Calculated properties

TiNb2TaO8 [No. 6] (+2.4% equibiaxial strain in (010)) was studied in GGA-PBE, where its density of states within about 0.4 eV of the Fermi energy equals 0.454 states/eV per atom, its spin polarization ratio near the Fermi energy equals 4.36 % and its average in-plane normal stress (+ tensile, − compressive) equals 7.262 GPa. Within GGA-PBEsol, WMo2N3 [P-3m1] (+3% biaxial strain in the (0001) plane, other dimensions held) is found to have a density of states within about 0.4 eV of the Fermi energy of 0.484 states/eV per atom, a strain energy of 43.79 meV/atom and an average in-plane normal stress (+ tensile, − compressive) of 22.33 GPa. W2Ni2CS [No. 31] was studied in r²SCAN, where its density of states within about 0.4 eV of the Fermi energy equals 0.517 states/eV per atom. Within LDA, Al4ZrC4 [No. 164] is found to have a density of states within about 0.4 eV of the Fermi energy of 0.119 states/eV per atom. Within GGA-PBE, TiTa4NbC6 [No. 156] (ε_[0001] = +2.4%, uniaxial) is found to have a density of states within about 0.4 eV of the Fermi energy of 0.317 states/eV per atom. Within GGA-PBEsol, La2C3 [No. 220] (ε_[111] = -0.5%, uniaxial) (remark: doubtful: the cells may differ in a second way, such as a distortion that only some of them made, so their differences needn't come from the stated change) is found to have a density of states within about 0.4 eV of the Fermi energy of 0.490 states/eV per atom. VCo2NiSi2 [No. 11] (ε_[001] = +0.5%, uniaxial) was studied in LAK, where its density of states within about 0.4 eV of the Fermi energy equals 0.749 states/eV per atom. Within r²SCAN, PbRu3O8 [No. 65] (-1.5% equibiaxial strain in (001)) is found to have a density of states within about 0.4 eV of the Fermi energy of 0.560 states/eV per atom. Within r²SCAN, TaNb6N7 [No. 148] (at 3 GPa) is found to have a density of states within about 0.4 eV of the Fermi energy of 0.395 states/eV per atom. NbSeTe [No. 156] was studied in LDA, where its density of states within about 0.4 eV of the Fermi energy equals 0.753 states/eV per atom. TaNbN2 [No. 174] (ε_[0001] = +2%, uniaxial) was studied in PBE+rVV10L, where its density of states within about 0.4 eV of the Fermi energy equals 0.133 states/eV per atom. NbRuN2 [No. 174] was studied in GGA-PBE, where its density of states within about 0.4 eV of the Fermi energy equals 0.628 states/eV per atom. Sc3Fe2Si3 [No. 63] (applied [100]–[010] shear of +2.25%) was studied in TPSS, where its density of states within about 0.4 eV of the Fermi energy equals 0.601 states/eV per atom. Nb2TiWO8 [No. 8] (ε_[001] = -1.5%, uniaxial) was studied in r²SCAN, where its density of states within about 0.4 eV of the Fermi energy equals 0.297 states/eV per atom, its strain energy equals 1.726 meV/atom and its axial stress under uniaxial loading (tensile positive) equals -3.025 GPa. Within GGA-PBE, ZrNb5CN5 [P4mm] is found to have a density of states within about 0.4 eV of the Fermi energy of 0.445 states/eV per atom. ScTi4TaGa8 [No. 12] was studied in GGA-PBEsol, where its density of states within about 0.4 eV of the Fermi energy equals 0.680 states/eV per atom.